DFT results

| formula | space group | case | method | remark | surface energy [J/m²] |
|---|---|---|---|---|---|
| Cu₄YZn₂ | I4/mmm | (100)-oriented surface, 6.4 Å film | HSE06 | doubtful: it includes the strain energy of another functional's geometry | 1.35 |